DFT results

According to CCSD(T)//ωB97X-D3(BJ), dissociative electron ionisation of an isolated RuOBr<sub>4</sub> molecule giving neutral RuOBr<sub>3</sub>, Br⁺ and 2 outgoing electrons (remark: not checked against measurements; some of this molecule's thresholds have a large triples correction) has a thermochemical threshold at 0 K of 12.89 eV.
At the r²SCAN level, an atom of aluminum replacing scandium at the coincidence interface joining the (111) face of Al<sub>3</sub>Sc to the (0001) face of ruthenium (a single antisite atom per 0.87 nm², 3:13 in-plane cell ratio, misoriented by 16.1°, Ru strained 2.7%/2.7%) (remark: this method missed its lab check; an idealized interface, with no sites tried inside the Ru; the conductor would break within itself first) shows a Rice–Wang change in ideal work of separation per antisite atom, antisite on the Ru fracture surface (negative if embrittling) of 0.80 eV and a change in the work of separation per area (antisite atom on the Ru fracture surface) of 0.15 J/m².
According to r2SCAN+rVV10, (Si, Ce) co-doped monoclinic HfO<sub>2</sub> (P21/c) with 6.25% Si and 6.25% Ce on the cation sites (fully relaxed, single Hf<sub>28</sub>Si<sub>2</sub>Ce<sub>2</sub>O<sub>64</sub> SQS) has a theoretical density of 9.507 g cm⁻³ and an effective IR-active phonon frequency of 335 1/cm.
At the r2SCAN on r2SCAN+rVV10 geometries level, a surface O atom (bonded to Si, and to Ga of the adsorbate; 0.3 Å below the adsorbate-free surface's top heavy atom) beside the adsorbed product of the step O-GaMe2* + H2O → O-GaMe(OH)* + CH4 (earlier: GaMe3 binds at O-H and loses Me as CH4) on α-cristobalite SiO<sub>2</sub>(101) with 4.9 Q³ silanols/nm² (coverage 0.61 × 10¹⁴ cm⁻²) (remark: the product may have lower forms) shows a ground-state q<sub>Bader</sub>(O) of -1.49 e and a Bader charge on core-ionised O, counting the hole's positive charge of -0.83 e.
According to HSE06, Au<sub>5</sub>Ba [P6/mmm, no. 191] (at the r2SCAN equilibrium geometry) has a (ρ₀λ)_a, constant mean free path of 17.6 ×10⁻¹⁶ Ω m², a c-axis ρ₀λ figure of merit in the constant-mean-free-path approximation of 9.12 ×10⁻¹⁶ Ω m² and a product of bulk resistivity and electron mean free path ρ<sub>0λ</sub> (constant λ, conductivity averaged over directions) of 13.4 ×10⁻¹⁶ Ω m².
According to harmonic transition-state theory on rev-vdW-DF2, CH<sub>3</sub>OH* + I* → CH<sub>3</sub>O* + HI* on Mo(321) (remark: this method missed its lab check on barriers) has a log10 of the forward rate constant in s⁻¹ at 200 °C, per site at unit coverages of 4.5, a log10 of the forward rate constant in s⁻¹ at 300 °C, per site at unit coverages of 5.9, a log10 of the forward rate constant in s⁻¹ at 400 °C, per site at unit coverages of 6.8 and a log10(k<sub>rev</sub>/s⁻¹) at 300 °C, per site at unit coverages of 11.1.
At the r2SCAN+SOC + a Boltzmann size-effect model level, B19 IrW (single-crystalline, specularity parameter p = 0, average over crystal orientations) (remark: not checked against measurements; its bulk resistivity comes from a calculation that missed its lab check) shows a film resistivity ρ at t = 5 nm, T = 295 K of 23.1 uOhm cm, a film resistivity ρ at t = 10 nm, T = 295 K of 18.6 uOhm cm, a film resistivity ρ at t = 20 nm, T = 295 K of 16.2 uOhm cm and a film resistivity ρ at t = 50 nm, T = 295 K of 14.9 uOhm cm.
At the CCSD(T)//PBE0-D3(BJ) level, the gas-phase reaction TiCp2HMe → TiCp2 + CH4 (remark: not checked against measurements) shows a ΔH(298 K) of reaction of 20.9 kJ/mol.
At the r2SCAN+rVV10 level, the removal of one surface atom as GeI4(g) on Ge(111), with one H on each top Ge atom, after replacing 7.2 H per nm² by I (1.25 nm² cell) (remark: not checked against measurements; an upper bound) shows an E<sub>removal</sub> (easiest site found, any ligands from the surface) of 4.99 eV.
According to ωB97M-V//ωB97X-D3(BJ), the gas-phase dissociation ZrClBr3⁻ → ZrBr3 + Cl⁻ (remark: not checked against measurements) has a ΔE of dissociation at 0 K of 3.12 eV.
According to ωB97M-V/SMD//B3LYP-D4, TS1 for Ge–O bond cleavage in Ge(OH)<sub>2</sub>F-OGe(OH)<sub>3</sub> (GeO<sub>2</sub> cluster model) by aqueous OH⁻ (3 further explicit waters, etchant at 1 mol/L, associative path; at this point: Ge-O forms and H transfer) has a Wiberg index of the scissile Ge–O bond to the leaving group of 0.79, a charge of the central Ge in Knizia's intrinsic atomic orbital scheme of 1.78 e, an IAO charge q(O) of the leaving atom of -0.95 e and a Wiberg bond index of the forming Ge–O bond of 0.19.
At the transition-state theory on HSE06-D3(BJ)//r2SCAN+rVV10 level, tricarbonyl(trimethylenemethane)ruthenium adsorbed on a full inhibitor layer of ethanol (bound by EtOH + OH* → C2H5O* + H2O; 5.4 per nm²), less one molecule per cell, on a-Al<sub>2</sub>O<sub>3</sub> (7.2 OH/nm²) (10 Pa gas pressure, 1.11 nm² cell) (remark: not checked against measurements; one patch of a glass that a learned potential made; the slab has a lower form; with estimated vibrations) shows a log10 of the equilibrium site occupancy (fraction of sites) by the intact molecule at 250 °C, neglecting reactions of -7.1.